Within r2SCAN molecular dynamics, one impact of a neutral 15 eV He atom on clean (100)-oriented tungsten surface (incident along the normal, on a line that passes 0.35 Å from W 1.5 Å below the top and 1.87 Å from W 3.1 Å below the top, slab at 0 K, depths below the host's highest atom, negative above it) (remark: one trajectory, not a mean) is found to have a slab kinetic energy at 17.8 fs of 0.86 eV, a slab kinetic energy at 24.7 fs of 1.38 eV, a slab kinetic energy at 27.4 fs of 1.35 eV, a slab kinetic energy at 30 fs of 1.29 eV, a slab kinetic energy at 35.1 fs of 1.14 eV and a slab kinetic energy at 75.3 fs of 0.33 eV. Within r2SCAN molecular dynamics, one impact of a neutral 6.8 eV Xe atom on clean (111)-oriented platinum surface (incident at 45° from the normal, on a line that passes 1.34 Å from Pt at the top and 1.03 Å from Pt at the top, slab at 0 K, depths below the host's highest atom, negative above it) (remark: one trajectory, not a mean) is found to have a slab kinetic energy at 1.3 fs of 0.00 eV, a slab kinetic energy at 24 fs of 0.00 eV, a slab kinetic energy at 44.4 fs of 0.00 eV, a slab kinetic energy at 64.8 fs of 0.00 eV, a slab kinetic energy at 85.5 fs of 0.01 eV and a slab kinetic energy at 107.4 fs of 0.10 eV.